{"compound": "NbRh5", "space_group": "Cmmm", "system": "+2.4% biaxial strain in the (001) plane, other dimensions held", "method": "LDA (VWN)", "electronic density of states near the Fermi level (within about 0.2 eV) [states/eV per atom]": 0.916}
{"compound": "TiZrBi", "space_group": "I4/mmm", "method": "DFT-LDA", "electronic density of states near the Fermi level (within about 0.2 eV) [states/eV per atom]": 1.188}
{"compound": "tetragonal BaMgPt₂Si", "space_group": "I-4m2", "method": "r2SCAN meta-GGA", "electronic density of states near the Fermi level (within about 0.2 eV) [states/eV per atom]": 0.530, "ħω_p (directional average) [eV]": 4.675, "in-plane Drude plasma frequency [eV]": 5.211, "Drude plasma energy ħω_p along the c axis [eV]": 3.357, "ρ0λ averaged over transport directions [10⁻¹⁶ Ω m²]": 13.36, "resistivity–mean free path product in the basal plane [10⁻¹⁶ Ω m²]": 10.71}
{"compound": "rhombohedral AgGaTe₂ (silver gallium telluride)", "space_group": "R3m", "method": "r2SCAN meta-GGA", "electronic density of states near the Fermi level (within about 0.2 eV) [states/eV per atom]": 0.203, "mean magnitude of the group velocity on the Fermi surface [10⁵ m/s]": 3.136}
{"compound": "BaCuAs2", "space_group": "Cmcm", "system": "-0.5% biaxial strain in the (001) plane", "method": "HSE06 hybrid DFT", "electronic density of states near the Fermi level (within about 0.2 eV) [states/eV per atom]": 0.225}
{"compound": "MgZr2C", "space_group": "R-3m", "method": "HSE06 hybrid DFT", "electronic density of states near the Fermi level (within about 0.2 eV) [states/eV per atom]": 0.317, "mean magnitude of the group velocity on the Fermi surface [10⁵ m/s]": 4.403}
{"compound": "HfB", "space_group": "Pnma", "system": "on the lattice of TiB", "method": "BEEF-vdW", "electronic density of states near the Fermi level (within about 0.2 eV) [states/eV per atom]": 0.493}
{"compound": "BaSrZn2", "space_group": "P4/mmm", "method": "rSCAN", "electronic density of states near the Fermi level (within about 0.2 eV) [states/eV per atom]": 0.658, "mean magnitude of the group velocity on the Fermi surface [10⁵ m/s]": 4.981}
{"compound": "tetragonal BaAuNiAs₂", "space_group": "I-4m2", "method": "r2SCAN meta-GGA", "electronic density of states near the Fermi level (within about 0.2 eV) [states/eV per atom]": 0.639}
{"compound": "monoclinic HgSbP", "space_group": "Cm", "system": "-1.6% uniaxial strain parallel to [010]", "method": "HSE06+D3(BJ)", "electronic density of states near the Fermi level (within about 0.2 eV) [states/eV per atom]": 0.026}
{"compound": "Ta3Pd2", "space_group": "I4/mmm", "system": "+2% biaxial strain in the (001) plane, other dimensions held", "method": "r2SCAN-L", "electronic density of states near the Fermi level (within about 0.2 eV) [states/eV per atom]": 0.762, "strain energy [meV/atom]": 17.67, "direction-averaged in-plane stress σip (positive for tension) [GPa]": 8.353}
{"compound": "trigonal MoSiN₂", "space_group": "P3m1", "method": "DFT (PBEsol)", "electronic density of states near the Fermi level (within about 0.2 eV) [states/eV per atom]": 0.153, "mean magnitude of the group velocity on the Fermi surface [10⁵ m/s]": 1.306, "Voigt–Reuss–Hill shear modulus [GPa]": 119.7, "E_VRH [GPa]": 313.8, "elastic modulus C11 [GPa]": 423.7, "elastic modulus C12 [GPa]": 259.3}